Within LDA, BeAg2GeTe3S (space group P1, #1) is found to have an atomic volume of 24.5 Å3/atom.
Within GW (G0W0@r²SCAN), C30H18 (space group P2_1/c, #14) is found to have a computed band gap of 4.12 eV.
Within r2SCAN, intermetallic CrPt2Cd (space group P4/mmm, #123) (on the lattice of CrPt2Ag) is found to have a total magnetic moment per atom of 0.00 μB/atom.
ordered Mg0.2Zn0.8Se0.4Te0.6 (space group R3m, #160) was studied in HSE06, where its computed band gap equals 1.61 eV.